DFT results

[transition-state theory on rev-vdW-DF2//r2SCAN+rVV10 (no better than guessing on published processes)] clean Cu(111) vs. amorphous HfO2 with 6.7 OH/nm², initial uptake of tetrakis(tert-butoxo)hafnium after the inhibitor butanethiol (100 Pa; a layer with a one-molecule gap in each cell wherever it stays), P_prec = 10 Pa (remark: this method missed its lab check on sticking probabilities; first steps on ideal surfaces, not a film's selectivity; one patch of a glass that a learned potential made; this approach missed its lab check on selectivity; uptake on Cu(111) may be too high; uptake on HfO2 is rough): log10 uptake rate on Cu(111) minus log10 uptake rate on HfO2 at 150 °C = -24.6, log10 uptake rate on Cu(111) minus log10 uptake rate on HfO2 at 250 °C = -19.7
[DD-PBE0] interstitial H in amorphous InGaZnO4 of low density (5.53 g/cm³), 168-atom sample no. 2 (remark: a learned potential made the glass; the activation energy is too high, to judge by measurements; the highest saddle's energy is only estimated): activation energy for long-range migration out of the deepest trap site, charge +1 = 1.42 eV
[LAK on r2SCAN geometries] amorphous gallium zinc oxide with an atomic Ga:Zn ratio of 1:1, Ga atom (neighbours O at 1.83, 1.86 and 1.92 Å; nearest metal Zn at 2.84 Å; 1.91 Å from the defect) with the most spin in its sphere at an O vacancy holding one H (charge 0; as H on metal; the missing O was bonded to 2 Ga and 1 Zn; nearest metals Zn at 1.8 Å, Ga at 1.9 Å, Ga at 2.1 Å, Zn at 3.4 Å and Ga at 3.5 Å) (remark: a learned potential made the glass; this form is never the stable one in HSE06): s-projected atomic spin population (PAW sphere) = 0.141 electrons, p-orbital spin population in the atom's PAW sphere = 0.127 electrons, n_d↑ − n_d↓ in the atom's PAW sphere = 0.000 electrons
[transition-state theory on rev-vdW-DF2//r2SCAN+rVV10 (no better than guessing on published processes)] clean Ru(0001) vs. amorphous HfO2 with 6.7 OH/nm², initial uptake of bis(ethylcyclopentadienyl)ruthenium after the inhibitor (dimethylamino)trimethylsilane (100 Pa; a full layer wherever it stays), P_prec = 10 Pa (remark: this method missed its lab check on sticking probabilities; first steps on ideal surfaces, not a film's selectivity; one patch of a glass that a learned potential made; this approach missed its lab check on selectivity; uptake on HfO2 is rough; uptake on Ru(0001) is rough): log10 uptake rate on Ru(0001) minus log10 uptake rate on HfO2 at 150 °C = 28.8, log10 uptake rate on Ru(0001) minus log10 uptake rate on HfO2 at 250 °C = 23.3